| Compound | Space group | Case | Method | Remark | Result |
|---|---|---|---|---|---|
| BN* + * → B* + N* on Ni/Si-terminated NiSi(111), with * a surface site | - | - | harmonic transition-state theory on optB88-vdW//rev-vdW-DF2 | the same calculation in rev-vdW-DF2 missed its lab check on barriers; a lower minimum than the products' lies just after the saddle; the barrier may be far too high, as the path may not begin at the reactant's lowest pose | 300 °C reverse rate constant per site at unit coverages, log10(k/s⁻¹) 2.8 |
| additional rhodium atom in the amorphous Hf41Si11N48 matrix | - | geometry-optimized from the largest cavities, site average | r2SCAN meta-GGA | a learned potential made the glass | Bader partial charge of rhodium at rest, not at the saddle point -0.94 e; V_Bader(Rh) at the energy minimum 21.9 Å³; m_Rh at the local minimum 0.0 μ_B; nearest-neighbor distance of Rh in the relaxed structure 2.20 angstrom |
| C solute at the fcc Ir Σ7 (321)[-111] STGB | - | interstitial dopant, areal concentration 1.21×10¹⁸ m⁻² | LAK + Landauer transport | the same calculation in r2SCAN missed its lab check on pure metals' clean boundaries; may not be converged | solute contribution to the specific grain boundary resistance -0.079 fΩ m²; RA product 0.738 fΩ m²; mean electron reflection probability 59.2 %; ballistic Landauer conductance per unit area 0.8030 ×10¹⁵ S/m² |
| gaseous NbS | - | name: niobium monosulfide | B2GP-PLYP-D3(BJ)//ωB97X-D3(BJ) | not checked against measurements; spin-contaminated | vertical IP 7.25 eV; ionization energy (adiabatic) 7.23 eV |
| elemental silicon | - | lattice vacancy, total magnetic moment 0 μB for q = +2 and 1 μB for q = +1 | HISS | may be wrong, to judge by measurements | mass-weighted displacement ΔQ between charge states +2 and +1 1.32 amu^½ Å; maximum atomic displacement between charge states +2 and +1 0.12 angstrom |
| non-defect Ga-O bond near the interface of a-InGaZn4O7 covered by a-HfO2 | - | 2.1 Å into the amorphous InGaZn4O7 from interface 1, total charge 0, reaction: Ga-O + H2 → Ga-H + H-O | RPBE | one path at one site in one model; not checked against measurements | forward energy barrier 0.22 eV |
| reaction Ru(C2H5)Cp(CO)2(g) + 5/2 N2H4(g) → Ru(s) + C2H4(g) + 5 HCN(g) + 2 CO(g) + 11/2 H2(g) | - | - | CCSD(T) with measured sublimation enthalpies | - | enthalpy of reaction at 298 K 4.79 eV |
| one sodium atom on an unsupported 1H-WSe2 monolayer with two neighbouring selenium vacancies on the upper side | - | relaxed adsorption geometry, approach from above | r2SCAN+rVV10 | - | Bader charge on the Na atom 0.88 e; μ_Na (Hirshfeld) 0.01 μ_B; total magnetisation 1 μ_B; minimum Na–W distance 3.26 angstrom |
| single Pd adatom on a free-standing pristine 1H-MoTe2 monolayer | - | at the saddle point for penetration through the sheet | r2SCAN+rVV10 | - | out-of-plane distance from the centre plane of the sheet 1.61 angstrom; Bader charge on the Pd atom -0.56 e; μ_Pd (Hirshfeld) 0.00 μ_B; total magnetisation 0 μ_B; minimum Pd–Te distance 2.45 angstrom; minimum Pd–Mo distance 2.73 angstrom |
| wurtzite AlN | P63mc | vacancy of N next to interstitial H, charge 0, atom: N with 4 Al at 1.89 to 1.92 Å, 3.0 Å from the defect | r2SCAN ΔSCF | such values missed their lab check | N 1s BE shift vs. pristine crystal 0.03 eV; initial-state component of the nitrogen 1s XPS chemical shift, referenced to the defect-free host 0.20 eV; ΔE_B(N 1s) due to final-state effects (vs. the pristine host) -0.17 eV |
| α-cristobalite SiO2(101) surface with 4.9 Si-CH3 groups per nm² | - | N atom (in N2O; bonded to N and O) of reacted N2O (turned into CH3N2O (with CH3 from the slab, on Si)), adsorbed at a surface density of 0.61 × 10¹⁴ per cm² | r2SCAN ΔSCF on r2SCAN+rVV10 geometries | its lab check passed, but had no case like this; other products may be lower; less sure, as electrons probably drifted into a level that the hole pulls down | N 1s core-level binding energy (CLBE, from the surface's pre-adsorption vacuum level, aligned to one measured peak) 407.08 eV |
| beta-trisilicon tetranitride | - | substitutional titanium on the silicon site, total magnetic moment 0 μB for q = 0 and 1 μB for q = -1 | DD-r2SCAN | such barriers missed their lab check, and real ones can be far lower | electron capture barrier E_b (classical, CCD, initial charge state q = 0) 1.64 eV; non-radiative electron-capture barrier by Marcus theory, starting from charge state 0 1.40 eV |
| Ni(CH2CCH2) on Ni-terminated δ-Ni2Si(100), axes b < a < c | - | - | rev-vdW-DF2 | - | d(Ni_ads–Si_surf), shortest 2.29 angstrom; shortest bond between an Ni atom of the adsorbate and an Ni atom of the surface 2.42 angstrom; d(C_ads–Ni_surf), shortest 2.00 angstrom; d(H_ads–Ni_surf), shortest 1.72 angstrom; length of the longest Ni-C bond within the adsorbed species 2.05 angstrom; length of the longest C-H bond within the adsorbed species 1.16 angstrom |
| rutile TiO2 codoped with 1 In_Ti and 1 Cl_O per 8 f.u. | - | lowest-energy arrangement identified, zero stress, space group Cm (No. 8) | r2SCAN+rVV10 | not checked against measurements | average Ti bond length 1.930 angstrom; shortest Ti bond length 1.780 angstrom; ECoN(Ti) 5.2; maximum Ti displacement from the ideal position 0.39 angstrom; average In bond length 2.162 angstrom; shortest In bond length 2.145 angstrom |
| the gas-phase dissociation MoO2(OEt) → MoO(OEt) + O | - | - | PBE0-D3(BJ)//ωB97X-D3(BJ) | not checked against measurements | BDE at 0 K 6.14 eV |
| isolated Mo adatom on W(110) with 25% Ni in the top layer | - | - | transition-state theory on RPBE with r2SCAN+rVV10's prefactor | not checked against measurements; the added element's arrangement is assumed; the prefactor is assumed, and may be tenfold off | site-exchange rate per path with a top-layer atom, 25 °C 1.2e-10 s⁻¹; site-exchange rate per path with a top-layer atom, 100 °C 3.9e-06 s⁻¹; site-exchange rate per path with a top-layer atom, 250 °C 0.54 s⁻¹; site-exchange rate per path with a top-layer atom, 400 °C 380 s⁻¹ |